First-principles data

Calculations on the band of the bend of SeH bonded to Si (one mode per cell) at the reacting site after the step H2Se(g) → SeH* + H* (at the two atoms of one dimer (bare Si and bare Si)) on Si(001)-2×1 with adsorbed Cl on all spectator sites (supercell cross-section 2.4 nm²) with rev-vdW-DF2 (remark: not checked against measurements; the product may have lower forms) yield an infrared band strength per cell for out-of-plane polarisation of 0.0 km/mol.